First-principles data

With GGA-PBEsol, we obtain for Li2CO3 (space group P63/mmc) a ΔE_f of -1.81 eV per atom. As measured, Li2CO3 (C2/c) has a formation enthalpy of -1215.9 kJ/mol (298 K). With r2SCAN+D3(BJ), we obtain for K2NiF4-type dicalcium silicate (100) (space group I4/mmm, no. 139) (thickness t = 8.9 Å) a VBM depth below vacuum of 4.22 eV. With r2SCAN+rVV10, we obtain for the (110) surface of Co3CuAl4 (space group P2/m) (4.6 Å film) an electronic density of states near the Fermi level (within about 0.2 eV) of 0.447 states/eV per atom, a DOS spin polarization near E_F of -19.88 % and a maximum local spin moment of 0.973 μ_B. Calculations on UTcC2 (001) (space group Pnma, no. 62) (thickness t = 16.4 Å) with optPBE-vdW (remark: doubtful: it includes the strain energy of another functional's geometry) yield a specific surface energy of 2.76 J/m2. Calculations on FrLi2As (010) (space group Pmmn, no. 59) (thickness t = 17.6 Å) with TM yield an EA of 2.09 eV. Calculations on H_i^× in La8GeSe7 (space group I4/mmm, no. 139) (32-atom supercell) with HISS yield an electronic density of states near the Fermi level (within about 0.4 eV) of 0.401 states/eV per atom. With r²SCAN, we obtain for Ti_Sc in MgLaSc2Pd4 (space group R-3m, no. 166) (substituted fraction x = 1/8) an electronic density of states near the Fermi level (within about 0.4 eV) of 0.635 states/eV per atom. With LDA, we obtain for TiCu2Al (space group Fm-3m, no. 225) an electronic density of states near the Fermi level (within about 0.4 eV) of 0.478 states/eV per atom.